- O7 Sc1 Si2 Y1 [C2], neutral interstitial oxygen, 33-atom cell, from the pure elements: SevenNet-0 (machine-learned potential) defect formation energy 1.82 eV
- C1 Si7 [Cm], neutral carbon-on-silicon antisite defect (site 6 of 7), 32-atom cell, C-rich: DFT-PBE (remark: doubtful: it includes the strain energy of another functional's geometry) defect formation energy 2.60 eV
- Al2 La1 O6 Y1 [R32], neutral aluminum vacancy defect, 40-atom cell, from the pure elements: DFT-r2SCAN defect formation energy 12.84 eV
- B1 C2 N1 [P222₁], neutral carbon vacancy defect (next to 2 C and 2 N), under -0.8% of biaxial strain in the (010) plane, 64-atom cell, from the pure elements: DFT-PBEsol defect formation energy 4.83 eV